Simulation summary

crystal, space group, functional, result
Pr2Ru2Al2C, C2/m, PET-OMat-S (machine-learned potential), frequency of the lowest Γ-point optical mode (negative values denote imaginary frequencies) 96.75 cm-1
ZnIn2, Fm-3m, GGA-PBEsol, frequency of the lowest Γ-point optical mode (negative values denote imaginary frequencies) 102.9 cm-1
tetragonal CaAuGa₆, P4/mmm, MACE-MPA-0 (machine-learned potential), frequency of the lowest Γ-point optical mode (negative values denote imaginary frequencies) 36.51 cm-1
tetragonal Au₂LiSb, P4/mmm, GGA-PBEsol, frequency of the lowest Γ-point optical mode (negative values denote imaginary frequencies) 55.67 cm-1
orthorhombic Sr₂LiAuIn₄, Amm2, MACE-MPA-0 (machine-learned potential), frequency of the lowest Γ-point optical mode (negative values denote imaginary frequencies) 47.69 cm-1
monoclinic K₂AuAgTe₂, C2/m, PET-OMat-S (machine-learned potential), frequency of the lowest Γ-point optical mode (negative values denote imaginary frequencies) 15.93 cm-1
tetragonal Pb₂AlTaO₆, P4/mmm, GGA-PBEsol, frequency of the lowest Γ-point optical mode (negative values denote imaginary frequencies) 21.63 cm-1; strong-absorption onset (α = 10 μm⁻¹) 3.279 eV; 589 nm reflectivity 23.23 %; n at 589 nm 2.861; imaginary part of the refractive index at 589 nm 0.019; n at 193 nm 1.910
rhombohedral Mg₄Pd₃Cu, R3̄m, HSE, frequency of the lowest Γ-point optical mode (negative values denote imaginary frequencies) 82.32 cm-1
rhombohedral MgHg₂ZnS₄, R3m, PET-OMat-S (machine-learned potential), frequency of the lowest Γ-point optical mode (negative values denote imaginary frequencies) 24.04 cm-1
trigonal CdHgZnTe₃, P3m1, Stillinger-Weber (force field), frequency of the lowest Γ-point optical mode (negative values denote imaginary frequencies) 38.71 cm-1
triclinic AlPO₂Se₂, P1, GGA-PBEsol, frequency of the lowest Γ-point optical mode (negative values denote imaginary frequencies) 66.43 cm-1; mean clamped-ion dielectric constant 4.258; direction-averaged n(0) 2.063
tetragonal TaRh₂Al, P4/mmm, HSE, frequency of the lowest Γ-point optical mode (negative values denote imaginary frequencies) 130.3 cm-1
tetragonal ScNiBi₂, P4/nmm, PET-OMat-S (machine-learned potential), frequency of the lowest Γ-point optical mode (negative values denote imaginary frequencies) -44.10 cm-1
monoclinic SrMgAg₂Au₃, C2, GGA-PBEsol, frequency of the lowest Γ-point optical mode (negative values denote imaginary frequencies) 54.97 cm-1
hexagonal La₂Te₂HF, P6̄m2, GGA-PBEsol, frequency of the lowest Γ-point optical mode (negative values denote imaginary frequencies) 82.58 cm-1; mean clamped-ion dielectric constant 8.988; direction-averaged n(0) 2.998
rhombohedral RbLaO₂, R3̄m, GGA-PBEsol, frequency of the lowest Γ-point optical mode (negative values denote imaginary frequencies) 62.18 cm-1; mean clamped-ion dielectric constant 3.839; direction-averaged n(0) 1.959; birefringence n_∥ − n_⊥ relative to the optic axis -0.164